Simulation summary

Within HSE06@PBE, A-type Y2O3 is found to have a theoretical band gap of 5.96 eV. When Y2O3 (Ia-3) is measured, the band gap is 5.6 eV (approximate). Within GGA-PBEsol, ordered In0.25Al0.75N (P3m1) (ε_biax = -1% in the (0001) plane) is found to have a volume of 11.5 Å³ per atom.